Compound	Space group	System	Functional	Enthalpy of formation [eV atom⁻¹]	measured
SnCoY	Pnma, orthorhombic	-	DFT-r2SCAN	-0.50	-
Ti8Ga7InF48	P-1, triclinic	-	r²SCAN+U	-3.29	-
SrIn	Fdd2	-	DFT-r2SCAN	-0.56	-
In2Mg2S5	P-3m1, trigonal	-	DFT-r2SCAN	-1.15	-
ZrNi2B2	I4/mmm	-	DFT-r2SCAN	-0.66	-
Ba5SiO4Br6 (barium bromosilicate)	C2/c, monoclinic	-	r²SCAN+rVV10	-2.90	-
In7AlSb8	F-43m	-	HSE06+D3	-0.12	-
FeCu16Sr7O24	Cm, monoclinic	-	r²SCAN+U	-1.49	-
α-cobalt metavanadate	-	-	r²SCAN+U+rVV10	-2.11	-
Cu7Ag16KP8S32	I-4, tetragonal	-	r²SCANh	-0.34	-
ZrCd7Sb16	C2	-	r²SCANh	-0.05	-
Fe4Zr3Si4	Immm, orthorhombic	spin polarization neglected	DFT-r2SCAN	-0.51	-
Nb3Mo	P4/mmm	-	DFT-r2SCAN	-0.07	-
Pt4Y2Tm3	P21/c, monoclinic	-	DFT-r2SCAN	-1.31	-
Ti2SiC MAX phase	-	-	DFT-r2SCAN	-0.86	-
GaVNi2	I4/mmm, tetragonal	-	DFT-r2SCAN	-0.31	-
CrAsO4 (chromium(III) arsenate)	I41md, tetragonal	-	r²SCAN+U	-1.81	CrAsO4 (phase not stated): formation enthalpy -1062.1 kJ/mol, or -1.8347 eV/atom (298.15 K)
Bi3W2SbO12	P1	-	r²SCAN+rVV10	-1.89	-
HfCuNaSe3	Pnma, orthorhombic	-	r²SCAN+rVV10	-1.22	-
Rh2AuSn4	C2/m	-	DFT-r2SCAN	-0.34	-
Ta2Fe3Ge	P63/mmc	-	r²SCAN+rVV10	-0.26	-
La2BaSe4	I-42d, tetragonal	-	r²SCAN+rVV10	-2.38	-
BSe (boron monoselenide)	C2/m, monoclinic	-	HSE06+D3	-0.25	-
Tl2AcCa	Fm-3m, cubic	-	DFT-r2SCAN	-0.52	-
Ga2SrGe2O8	P21/c, monoclinic	-	DFT-HSE06	-2.11	-
Mg2LaSb2	P-3m1, trigonal	-	r²SCAN+rVV10	-0.85	-
CuPrGe	P63/mmc, hexagonal	-	DFT-r2SCAN	-0.73	-
Ta6Ti30C30O	P2/m, monoclinic	spin polarization neglected	DFT-r2SCAN	-1.00	-
InBi (indium bismuthide)	P4/nmm, tetragonal	-	r²SCAN+rVV10	-0.03	-
Sb8O(NO3)(PO4)7	Cm	-	rev-vdW-DF2	-1.78	-
Al2TeSe2	I41md, tetragonal	-	DFT-r2SCAN	-0.88	-
NbTa7Cu24Se32	P-43m, cubic	-	r²SCANh	-0.66	-